DFT results

- LaPt6Ge3Si [P-6m2], Vac_Pt^{×} (4-fold site), 33-atom cell, μi = μi(pure element): TM (remark: doubtful: it includes the strain energy of another functional's geometry) formation energy 1.36 eV
- SnGeSb4Te8 [Pm], neutral Te vacancy (site 2 of 8), 28-atom cell, from the pure elements: HSE06+D3(BJ) (remark: doubtful: it includes the strain energy of another functional's geometry) formation energy 2.03 eV
- Pt6AuGa [P4/mmm], Vac_Pt^{×} (next to 4 Au and 8 Pt), 32-atom cell, μi = μi(pure element): AM05 (remark: doubtful: it includes the strain energy of another functional's geometry) formation energy 1.79 eV
- LaZrTaN3 [P21/m], Vac_La^{×}, 24-atom cell, μi = μi(pure element): DFT (PBEsol) formation energy 4.05 eV
- Ag4GeSb3Te8 [R-3m], neutral Ag vacancy (site 2 of 2), 32-atom cell, from the pure elements: PET-OMat-S (machine-learned potential) formation energy -0.08 eV
- AuAg4In7 [Amm2], neutral Au interstitial, 24-atom cell, from the pure elements: hybrid DFT (HSE06) (remark: doubtful: it includes the strain energy of another functional's geometry) formation energy -0.27 eV
- SrAl3Si [I4mm], Vac_Al^{×} (4-fold site), 45-atom cell, μi = μi(pure element): DFT (PBEsol) formation energy 0.58 eV
- LaScNiS3 [P21/m], Vac_S^{×} (6-fold site), 24-atom cell, μi = μi(pure element): mBEEF (remark: doubtful: it includes the strain energy of another functional's geometry) formation energy 3.93 eV
- Hf5ZnSb3 [P63/mcm], Zn_i^{×}, 36-atom cell, μi = μi(pure element): PET-MAD-S 1.6 (machine-learned potential) formation energy 4.04 eV
- Zn7S6Se [R3m], Vac_S^{×} (site 4 of 6), 42-atom cell, μi = μi(pure element): r2SCAN+D3(BJ)-ATM formation energy 4.25 eV
- MgZn2O3 [Amm2], Mg_Zn^{×} (site 4 of 4), 24-atom cell, μi = μi(pure element): DFT (LDA) (remark: doubtful: it includes the strain energy of another functional's geometry) formation energy -2.64 eV
- WMoSTe3 [P3m1], neutral W vacancy (next to 3 S and 3 Te), 48-atom cell, from the pure elements: r2SCAN+rVV10 formation energy 3.08 eV
- Ba2Au3Zn4Ge [P-4m2], Au_Zn^{×} (site 1 of 3), 30-atom cell, μi = μi(pure element): PET-MAD-S 1.6 (machine-learned potential) formation energy -0.05 eV
- YSc6N7 [Immm], Vac_Sc^{×} (site 2 of 3), 28-atom cell, μi = μi(pure element): hybrid DFT (HSE06) (remark: doubtful: it includes the strain energy of another functional's geometry) formation energy 11.84 eV
- WCo2Pt [I-4m2], neutral Co vacancy (site 2 of 2), 36-atom cell, from the pure elements: DFT (PBEsol) formation energy 2.03 eV
- Pt5S5Se3Te2 [P3m1], Vac_Te^{×} (site 2 of 2), 45-atom cell, μi = μi(pure element): rVV10 formation energy 1.35 eV
- ordered Ta0.5Nb0.5N [P-3m1], Vac_N^{×}, 36-atom cell, μi = μi(pure element): r2SCAN+rVV10 (remark: doubtful: it includes the strain energy of another functional's geometry) formation energy 4.03 eV
- Mg2Pd5Au5 [C2/m], neutral Au vacancy (next to 2 Au, 4 Mg and 6 Pd), 36-atom cell, from the pure elements: r2SCAN+SOC (remark: doubtful: it includes the strain energy of another functional's geometry) formation energy 1.51 eV
- WMo3 [Pm-3n], neutral W-on-Mo antisite, 32-atom cell, W-rich: DFT (r2SCAN) formation energy 0.13 eV
- Mg3Pd12Ga [P4/mmm], N_i^{×}, 32-atom cell, μi = μi(pure element): r2SCAN+rVV10 formation energy 1.16 eV
- Cs2Sr2PAs [P4mm], Vac_Sr^{×}, 24-atom cell, μi = μi(pure element): PET-OMat-S (machine-learned potential) formation energy 3.60 eV
- Mg2Pd9In [P4/mmm], In_Pd^{×} (site 4 of 4), 24-atom cell, μi = μi(pure element): DFT (r2SCAN) formation energy -0.98 eV
- LaRh2CoGa4 [R-3m], Rh_i^{×}, 32-atom cell, μi = μi(pure element): DFT (PBEsol) formation energy 0.51 eV
- RbAuS2O8 [P-1], Vac_O^{×} (site 1 of 4), 36-atom cell, μi = μi(pure element): DFT (PBEsol) formation energy 1.43 eV